Simulation summary

At the DFT (r2SCAN) level, Hf diffusion along the symmetrical [1-10] tilt boundary (Σ = 3, (111) boundary plane) in face-centred cubic Cu (remark: this method missed its lab check) shows an activation energy for diffusion along [1-10] (including any defect formation energy) of 1.60 eV, an activation energy for diffusion along [11-2] (including any defect formation energy) of 1.60 eV, an activation energy difference relative to bulk diffusion, along the easiest direction of -0.04 eV and a ΔQ + E_seg for the direction of lowest activation energy, with ΔQ = Qgb − Q_bulk of 0.01 eV.

At the binary-encounter-Bethe (BEB) theory on G0W0 levels//ωB97X-D3(BJ) level, gaseous Mo(OAc)2 (name: bis(acetato)molybdenum) (remark: not checked against measurements) shows a ⟨σ_ion v⟩ for Maxwellian electrons at kT_e = 2 eV of 6.9e-16 m³/s, a ⟨σ_ion v⟩ for Maxwellian electrons at kT_e = 3 eV of 4.7e-15 m³/s, a ⟨σ_ion v⟩ for Maxwellian electrons at kT_e = 5 eV of 2.8e-14 m³/s and a ⟨σ_ion v⟩ for Maxwellian electrons at kT_e = 10 eV of 1.4e-13 m³/s.

At the LAK on r2SCAN geometries level, a Ga atom (neighbours O at 1.85, 1.87 and 1.88 Å; H at 1.60 Å; nearest metal Ga at 3.06 Å; 1.6 Å from the defect) at an O vacancy holding one H (charge +1; as H on metal; the missing O was bonded to 1 In and 2 Ga; nearest metals Ga at 1.8 Å, Ga at 1.9 Å, In at 2.1 Å, Ga at 3.0 Å and Ga at 3.3 Å) in amorphous In-Ga oxide (In:Ga = 1:2) (remark: such values missed their lab check; a learned potential made the glass) shows a ⁷¹Ga C_Q of 16.3 MHz and an EFG tensor asymmetry of 0.56.

According to hybrid DFT (HSE06), a complex of Zn at the Al position and Y at the Al position in wurtzite aluminum nitride (charge +1, spin 1, about C1 symmetry, nucleus: Al with 4 N at 1.87 to 1.91 Å, 4.34 Å from the atom with the most spin) (remark: the isotropic part lacks core polarization) has a ²⁷Al Fermi contact coupling A_iso of -12.3 MHz and a ²⁷Al dipolar hyperfine coupling b (A∥ = a_iso + 2b) of 0.58 MHz.

At the DFT (r2SCAN) level, platinum dialuminide (PtAl2) (Fm-3m, No. 225) (fluorite-type structure, under a constant hydrostatic pressure of 8 GPa, in tension along [100], other stresses relaxed, stress and strain counted from the hydrostatic state) (remark: past the first instability in r2SCAN) shows an ε_trans along [010] at ε_axial = +40% of -11.8 %, an ε_trans along [010] at ε_axial = +42.5% of -12.2 %, an ε_trans along [010] at ε_axial = +45% of -12.6 %, an ε_trans along [010] at ε_axial = +47.5% of -12.9 %, an ε_trans along [010] at ε_axial = +50% of -13.3 % and an ε_trans along [010] at ε_axial = +52.5% of -13.6 %.

According to r2SCAN on r2SCAN+rVV10 geometries, a surface Hf atom (bonded to 3 O and 4 F, and to Cl of the adsorbate; 2.0 Å below the adsorbate-free surface's top heavy atom) beside intact adsorbed ZrCl4 on fluorinated (-111) surface of monoclinic HfO2 with 18.3 F atoms per nm² (coverage 0.76 per nm²) (remark: the surface is metastable, as it has a lower form; partly dissociated, with a bond stretched by over 18%) has a Q_Bader of Hf (ground state) of 2.69 e.

According to r2SCAN ΔSCF, a Ga atom (with a share of the trapped electrons; neighbours O at 1.90, 1.93 and 2.04 Å; nearest metal Ga at 2.51 Å; 2.11 Å from the defect) at an O vacancy holding one H (charge -1; as H on metal; the missing O was bonded to 3 Ga; nearest metals Ga at 1.6 Å, Ga at 2.1 Å, Ga at 2.2 Å, Zn at 3.2 Å and Ga at 3.6 Å) in amorphous GaZnO_x (Ga/Zn = 5/1) (remark: not checked against measurements; a learned potential made the glass; metals trap two of the electrons; without the cell's charged background, about 0.2 eV higher per unit of positive charge) has a Ga 2p chemical shift in binding energy, referenced to the average of all Ga sites in the defect-free film of -0.22 eV.

At the HSE06 on r2SCAN geometries level, scandium interstitial in amorphous Si2N2O (charge +1, Fermi level at mid-gap, mean over cells' lowest sites) (remark: not checked against measurements; a learned potential made the glass; the guest binds to a flaw of the glass in some cells; the glass settled further in some cells) shows an incorporation energy relative to an isolated Sc atom of -5.66 eV.